pentatitanium trisilicide [P63/mcm], Co solute, rich limits from the elemental reference phases or the onset of spontaneous vacancy formation, neglecting secondary compound phases / r²SCAN (remark: this method missed its lab check) / activation energy for Ti-vacancy-mediated diffusion at equilibrium under Ti-rich conditions, referenced to the most stable site 6.35 eV / equilibrium activation energy Q for diffusion via Ti vacancies in the Si-rich limit, measured from its lowest-energy site 4.11 eV
titanium disilicide [Fddd], Co solute, rich limits from the elemental reference phases or the onset of spontaneous vacancy formation, neglecting secondary compound phases / r²SCAN (remark: this method missed its lab check; this route is in doubt) / activation energy for Ti-vacancy-mediated diffusion at equilibrium under Ti-rich conditions, referenced to the most stable site 9.40 eV / equilibrium activation energy Q for diffusion via Si vacancies in the Ti-rich limit, measured from its lowest-energy site 2.13 eV / equilibrium activation energy Q for diffusion via Ti vacancies in the Si-rich limit, measured from its lowest-energy site 6.32 eV / activation energy for Si-vacancy-mediated diffusion at equilibrium under Si-rich conditions, referenced to the most stable site 3.81 eV
dititanium nitride [P42/mnm], Cu solute, rich limits from the elemental reference phases or the onset of spontaneous vacancy formation, neglecting secondary compound phases / optB86b-vdW on r²SCAN geometries (remark: the same calculation in r2SCAN missed its lab check) / activation energy for Ti-vacancy-mediated diffusion at equilibrium under Ti-rich conditions, referenced to the most stable site 6.04 eV / equilibrium activation energy Q for diffusion via Ti vacancies in the N-rich limit, measured from its lowest-energy site 3.58 eV
titanium(III) nitride [Fm-3m], Ni solute, rich limits from the elemental reference phases or the onset of spontaneous vacancy formation, neglecting secondary compound phases / r²SCAN (remark: this method missed its lab check; may not be converged with the cell's size; this route is in doubt) / activation energy for Ti-vacancy-mediated diffusion at equilibrium under Ti-rich conditions, referenced to the most stable site 5.83 eV / equilibrium activation energy Q for diffusion via Ti vacancies in the N-rich limit, measured from its lowest-energy site 2.89 eV
RuTi [Pm-3m], W solute, rich limits from the elemental reference phases or the onset of spontaneous vacancy formation, neglecting secondary compound phases / RPBE on r²SCAN geometries (remark: the same calculation in r2SCAN missed its lab check) / equilibrium activation energy Q for diffusion via Ti vacancies in the Ru-rich limit, measured from its lowest-energy site 5.15 eV / activation energy for Ti-vacancy-mediated diffusion at equilibrium under Ti-rich conditions, referenced to the most stable site 8.46 eV
titanium(IV) carbide [Fm-3m], Cu solute, rich limits from the elemental reference phases or the onset of spontaneous vacancy formation, neglecting secondary compound phases / RPBE on r²SCAN geometries (remark: the same calculation in r2SCAN missed its lab check; this route is in doubt) / activation energy for Ti-vacancy-mediated diffusion at equilibrium under Ti-rich conditions, referenced to the most stable site 8.29 eV / equilibrium activation energy Q for diffusion via Ti vacancies in the C-rich limit, measured from its lowest-energy site 6.78 eV